ZrRhIn (space group P-62m) by DFT (r2SCAN) -> In 5p orbital occupancy per atom 2.3, occupied In 5p band center relative to the Fermi level -2.73 eV
VCu<sub>2</sub>Au<sub>3</sub> (space group P4/mmm) by DFT (r2SCAN) -> plasma frequency 4.92 eV, √⟨v_F²⟩ 6.03 ×10⁵ m/s, ρλ 13.2 ×10⁻¹⁶ Ω m², smallest principal plasma frequency 3.53 eV, highest plasma frequency ω<sub>p</sub> in any direction 5.48 eV, resistivity × MFP along the best axis 11.0 ×10⁻¹⁶ Ω m²